{"formula": "a-In-Ga-O (cation ratio In:Ga = 3:1)", "case": "O atom (bonded to 2 In and 1 Ga; to 1 In and 2 Ga without the defect; 2.55 Å from the defect) at interstitial H (charge +1; as a hydroxyl; nearest metals Ga at 2.5 Å, In at 2.5 Å, Ga at 2.7 Å, In at 2.7 Å and Ga at 3.0 Å)", "xc": "r2SCAN", "remark": "not checked against measurements; a learned potential made the glass; includes a lasting rearrangement of the glass; without the cell's charged background, about 0.2 eV higher per unit of positive charge; with the core hole its sign may differ", "initial-state ΔBE(O 1s) vs. the O mean in the defect-free film [eV]": -0.10, "O 1s BE shift (initial state only, same atom, defective minus pristine) [eV]": 0.17}
{"formula": "Al2O3 film on the GaN(0001) substrate", "case": "Ga atom (bonded to 4 N at 1.92 to 2.02 Å; 2.4 Å from the defect's centre; 3.5 Å into the GaN from the interface at the Ga face (0001) of GaN) at interstitial H (charge +1; 1.3 Å into the GaN from the interface at the Ga face (0001) of GaN) in a stack", "xc": "r2SCAN ΔSCF on HSE06 geometries", "remark": "atoms' shifts narrowly missed their lab check; one small model of the interface; the glass has partly ordered", "Ga 2p binding energy shift with respect to the same atom without the defect [eV]": 0.38}
{"formula": "monoclinic hafnium dioxide", "case": "Hf-site Ca, charge -1, spin 1/2, about C1 symmetry, nucleus: O with 3 Hf at 2.04 to 2.16 Å, 2.65 Å from the atom with the most spin", "xc": "r2SCAN on HSE06 geometries", "remark": "this charge is never the stable one; in a test radical the isotropic part was over 25% off the all-electron value", "Fermi contact hyperfine coupling a_iso of ¹⁷O [MHz]": -17.7, "anisotropic part b of the ¹⁷O hyperfine interaction (A∥ = a_iso + 2b) [MHz]": -16.4}
{"formula": "Ni(CH2CHCH2)2(ads) on (Al,Ni)-terminated NiAl(110) with CH2CHCH2(ads) already present at 2.1 nm⁻²", "case": "0.94 nm² surface supercell", "xc": "optB88-vdW//rev-vdW-DF2", "remark": "the same calculation in rev-vdW-DF2 missed its lab check on clean surfaces", "adsorption energy E_ads (negative = bound) [eV]": -0.87, "ΔE_ads relative to the clean surface (positive = weaker adsorption) [eV]": 0.12}
{"formula": "Si(111), with one H on each top Si atom, then modified (added HCl: 2.6 per nm²)", "case": "recoil ejection of Cl from the surface, kick along the outward normal to the Cl atom, which has 1 Cl-Si bond to the surface and is outermost, 1.15 nm² cell at 0 K, one trajectory after a recoil of 3.997 eV, the departing fragment being the kicked atoms with any ligands that hung on them, less any that have broken away", "xc": "r2SCAN molecular dynamics", "height of the departing fragment above its starting position at 281.07 fs [angstrom]": 3.52}
{"formula": "carbon substituting for oxygen near the interface of amorphous Al2O3 on amorphous InGa3Zn2O8", "case": "d_int = 1.0 Å (in a-InGa3Zn2O8, from interface #1)", "xc": "TASK", "remark": "one site in one model; shallow levels aren't counted; includes a wider rearrangement of the stack", "most stable defect charge state with the Fermi energy at the amorphous InGa3Zn2O8 valence-band edge [e]": 6, "q(EF = E_CBM), a-InGa3Zn2O8 [e]": -2}
{"formula": "a-In-Ga-O (cation ratio In:Ga = 2:1)", "case": "O atom (bonded to 2 In and 1 Ga at 1.91 to 2.05 Å), defect-free, melt-quenched sample 5", "xc": "HSE06 on r2SCAN geometries", "remark": "such values missed their lab check; a learned potential made the glass", "¹⁷O quadrupolar coupling constant C_Q [MHz]": 4.58}
{"formula": "non-crystalline In–Ga–Zn oxide with [In]:[Ga]:[Zn] = 1:4:1", "case": "In atom (bonded to 5 O; to 6 O without the defect; 2.38 Å from the defect) at an O vacancy holding two H (charge +2; as one H on metal and a hydroxyl; the missing O was bonded to 1 In, 1 Ga and 2 Zn; nearest metals Zn at 1.9 Å, Zn at 2.0 Å, Ga at 2.2 Å, In at 2.4 Å and Ga at 3.5 Å)", "xc": "HSE06 on r2SCAN geometries", "remark": "such values missed their lab check, which had only other elements; a learned potential made the glass; the structure isn't a minimum in HSE06", "¹¹⁵In quadrupolar coupling constant C_Q [MHz]": 290}
{"formula": "Hf(NMe2)4 adsorbed on InP(100)-(2×2), ending in P dimers with one H each", "case": "adsorbed as the whole molecule, 0.72 per square nanometre", "xc": "r2SCAN+rVV10", "remark": "not checked against measurements", "adsorption energy (negative if bound) [eV]": -1.02}
{"formula": "bare Ir(111)", "case": "ordered monolayer of the sulfonic acid C4H10O3S (R-SO3H → RSO3* + ½ H2, R = butyl), 5.24 molecules per nm², 1 per cell", "xc": "optB88-vdW on rev-vdW-DF2 geometries", "remark": "this kind of calculation missed its lab check; such changes were mostly too negative; noisy by about 0.05 eV", "coating-induced work function change [eV]": -3.58}
{"formula": "amorphous In-Ga-Zn oxide (In:Ga:Zn = 4:1:1)", "case": "metal with a share of the trapped electrons at an O vacancy holding one H (charge -1; with two electrons trapped on metals)", "xc": "HSE06 on r2SCAN geometries", "remark": "such values missed their lab check; a learned potential made the glass; most sites may ionize in a larger cell; some sites aren't minima in HSE06; some sites include a lasting rearrangement of the glass; most sites are probably less stable than at charge +1", "⁷¹Ga QCC magnitude (C_Q), avg. of 9 sites where the metal is Ga [MHz]": 16.5, "lowest gallium-71 quadrupolar coupling magnitude C_Q across 9 sites where the atom is gallium [MHz]": 9.0, "highest gallium-71 quadrupolar coupling magnitude C_Q across 9 sites where the atom is gallium [MHz]": 28.2, "1σ spread in the absolute ⁷¹Ga quadrupole coupling constant C_Q across 9 sites where the atom is Ga [MHz]": 6.1}
{"formula": "short-circuited Ru(0001)/Hf0.5Zr0.5O2(111)/Ru(0001) capacitor with a polar Pca2_1 film", "case": "6 cation planes, ordered alloy film, hcp Ru strained in-plane to the film, monodomain with abrupt interfaces, P from cubic fluorite, top electrode's first atomic layer swapped entirely for Ta, down-polarized (away from the top interface)", "xc": "r2SCAN+rVV10", "remark": "not checked against measurements; an electrode reconstructed", "out-of-plane E-field in the film (negative if depolarizing) [MV/cm]": 5.2}
{"formula": "α-quartz SiO2", "sg": "P3221", "case": "Ge on Si's site next to S on O's site, charge -1, spin 1/2, about C1 symmetry, nucleus: O with 1 Si at 1.58 Å and 1 Ge at 1.82 Å, 1.82 Å from the atom with the most spin", "xc": "r2SCAN on HSE06 geometries", "remark": "a lower, rearranged state exists; in a test radical the isotropic part was over 25% off the all-electron value", "Fermi contact hyperfine coupling a_iso of ¹⁷O [MHz]": -29.1, "anisotropic part b of the ¹⁷O hyperfine interaction (A∥ = a_iso + 2b) [MHz]": -2.35}
{"formula": "N on O's site near the interface of SiO2 on Si3N4", "case": "5.2 Å into the amorphous SiO2 from interface 2, at a site bonded to 2 Si, Fermi level at the VBM of amorphous Si3N4, against N2 molecules and O2 molecules", "xc": "HSE06", "remark": "one site in one model; not checked against measurements", "E_form(q = +1) [eV]": 6.41, "E_form(q = 0) [eV]": 5.31}
{"formula": "amorphous In-Zn oxide (In:Zn = 1:2)", "case": "O atom (bonded to 1 In and 3 Zn; to 4 Zn without the defect; 2.74 Å from the defect) at interstitial H (charge -1; as H on metal; nearest metals Zn at 1.6 Å, In at 2.2 Å, Zn at 2.4 Å, In at 3.1 Å and Zn at 3.1 Å)", "xc": "r2SCAN", "remark": "such values missed their lab check; a learned potential made the glass; usually not the lowest form at this charge", "¹⁷O quadrupolar coupling constant C_Q [MHz]": 3.35, "quadrupole asymmetry parameter η": 0.72}
{"formula": "non-crystalline In–Ga–Zn oxide with [In]:[Ga]:[Zn] = 1:1:2", "case": "O atom (neighbours Zn at 1.90 Å (which has 2 O), Ga at 1.97 Å (5 O), Zn at 2.07 Å (3 O), Zn at 2.16 Å (5 O); 2.45 Å from the defect) at an O vacancy with one H 3.4 Å away (charge 0; as H on metal; the missing O was bonded to 1 Ga and 3 Zn; the metals nearest to the vacant site are Zn at 1.8 Å, Ga at 1.8 Å, Zn at 2.9 Å, Zn at 3.4 Å and Zn at 3.4 Å)", "xc": "HSE06 on r2SCAN geometries", "remark": "a learned potential made the glass; this form is never the stable one in HSE06", "s-orbital spin population in the atom's PAW sphere [electrons]": 0.004, "α minus β p-electron population in the atom's PAW sphere [electrons]": 0.043}
{"formula": "InGaZnO4 quenched into the amorphous state at 270 K ps⁻¹", "case": "O vacancy holding one H (charge 0; with one electron trapped on metals)", "xc": "HSE06 on r2SCAN geometries", "remark": "not checked against measurements; a learned potential made the glass; such forms are almost never the stable ones; some sites may ionize in a larger cell; some sites aren't minima in HSE06; some sites have a separate and much higher structure than the next lower charge's", "average overall EPR linewidth (standard deviation) from In, Ga and H hyperfine interactions for 21 sites [mT]": 459.9, "square root of the second central moment of the full In, Ga and H EPR hyperfine pattern, minimum over 21 sites [mT]": 73.3, "maximum standard deviation of the full EPR spectrum due to In, Ga and H hyperfine coupling among 21 sites [mT]": 767.2, "1σ dispersion across 21 sites of the root-mean-square width of the complete electron paramagnetic resonance spectrum from In, Ga and H hyperfine couplings [mT]": 234.9}
{"formula": "Ga7AlAs8", "sg": "No. 216", "case": "Ga-site Sr, ordered alloy, Wyckoff 24g, coordinated by 4 As at an average 2.46 Å, chemical potentials set to the elemental phases (all Δμ = 0)", "xc": "r2SCAN with HSE06 band edges", "remark": "not converged with the cell's size; not checked against measurements", "formation energy ΔEf with the Fermi level at the center of the bandgap [eV]": 1.05, "q minimizing the formation energy E_f(q) at EF = Eg/2 above the VBM [e]": -1}
{"formula": "hydroxyl-terminated α-Al2O3(0001) (15.3 μ-OH/nm²)", "case": "band of the Hf-O stretch of OH bonded to Hf (mixed with the symmetric Al-O stretch of OH bonded to two Al and Hf; one mode per cell) at the reacting site after the step O-HfCl3* + H2O → O-HfCl2(OH)* + HCl (earlier: HfCl4 binds at O-H and loses Cl as HCl), 1.4 nm² supercell", "xc": "rev-vdW-DF2", "remark": "not checked against measurements; the product may have lower forms; less sure, as it couples to atoms that were held", "IR intensity per cell from the dynamic dipole normal to the surface [km/mol]": 17}
{"formula": "layered hexagonal (held flat) GaN with Ca on 12.5% of the cation sites and Sn on 12.5% of the cation sites", "case": "stress-free, one quasi-random Ga36Ca6Sn6N48 cell", "xc": "PBEsol", "remark": "not checked against measurements", "a lattice parameter [angstrom]": 3.448, "lattice constant c [angstrom]": 4.704}
{"formula": "bare (110)-oriented tantalum surface", "case": "Al atom (in CH3Al; bonded to C, and to 4 Ta of the surface) of the adsorbed product of the step AlMe2* → AlMe* + Me* (earlier: AlMe3 monomer dissociates at its bond to Me), areal coverage of 0.81 per square nanometer", "xc": "PBEsol ΔSCF on r2SCAN+rVV10 geometries", "remark": "not checked against measurements; the product may have lower forms", "core-level Al 2p3/2 binding-energy shift (relative to Al bonded to 3 C in gaseous AlMe3, after adding the adsorbate-free surface's work function) [eV]": -2.35}
{"formula": "metallic rhodium", "sg": "No. 225", "case": "substitutional-interstitial Ti-C pair (Ti on the Rh site), 108 atoms in the defect-free supercell", "xc": "r2SCAN", "remark": "not checked against measurements", "binding energy Eb in the most energetically favorable arrangement identified (positive values indicate attraction) [eV]": 0.086}
{"formula": "the reaction CH3CH2OH* → CH2CH2OH* + H* on Ru(0001) precovered with 9.8 CO per nm²", "case": "1.02 nm² cell", "xc": "harmonic transition-state theory on RPBE//rev-vdW-DF2", "log10 of the backward rate constant in site⁻¹ s⁻¹ at 300 °C and unit coverages": 4.9}
{"formula": "W interstitial in a-Zr2Al2O7", "case": "in the +5 charge state, mean over the most stable site of each cell", "xc": "r2SCAN", "remark": "this method missed its lab check; a learned potential made the glass", "dNN of W [angstrom]": 1.87}